DFT results

Q: What does B3LYP-D4/C-PCM with 12 explicit outer waters give for [Bi(C2H8NO)(OH)(H2O)5]3+ in water (pentagonal bipyramidal, singlet, ligand bound by 1 alcohol OH, protonated at amine N and coordinated alcohol O; ligand, in any protonation state: ethanolamine)?
A: The mean bond length from Bi to the ligand's alcohol OH is 2.499 Å, the mean bond length from Bi to hydroxide is 2.166 Å, the mean bond length from Bi to water is 2.603 Å, the number of hydrogen bonds donated to the outer waters is 12 and the number of hydrogen bonds accepted from the outer waters is 4.